CaAl2O4 (space group P21/m) was studied in revM06, where its computed widest gap near the Fermi level equals 8.631 eV and its computed gap between filled and empty levels equals 8.631 eV.
FeRh₂Ge (space group I4/mmm) was studied in DFT-LDA (remark: doubtful: it includes the strain energy of another functional's geometry), where its formation energy equals -0.28 eV/atom.
A (100) slab of ZrMo₄ (space group I4/m) (slab thickness = 14.3 Å) was studied in SG4, where its computed band gap equals 0.00 eV.
cubic perovskite strontium metasilicate was studied in r²SCAN+SOC, where its computed widest gap near the Fermi level equals 3.727 eV and its computed gap between filled and empty levels equals 3.727 eV.
Within WC, a neutral oxygen interstitial defect (Oᵢ) in Ba₉SrCa₂ (space group P4/mmm) (24-atom supercell) is found to have a density of states within about 0.4 eV of the Fermi level of 1.062 states/eV per atom.
Sc₆SiSe₃S₂ (space group C2/m) was studied in r²SCAN+SOC (remark: doubtful: it includes the strain energy of another functional's geometry), where its formation energy equals -1.82 eV/atom.
K2HOCl (space group P21/m) was studied in r²SCAN, where its volume equals 21.0 Å³/atom.
Within HSE, a (100) slab of YSeF (yttrium fluoroselenide) (space group P4/nmm) (slab thickness = 11.5 Å) is found to have an electron affinity of 3.42 eV.